Simulation summary

When O-site H (H_O) in an amorphous InGaZnO4 model cooled at 270 K/ps (q = 0, H–Zn = 1.75 Å, H–In = 1.88 Å, nearest O at 2.65 Å from H) is calculated with r²SCAN (remark: a learned potential made the glass), the Bader charge of H is -0.45 e.